First-principles data

Sb4As3 in R-3m / r2SCAN+rVV10 / states at Fermi level with spin-orbit coupling 0.10 per eV per atom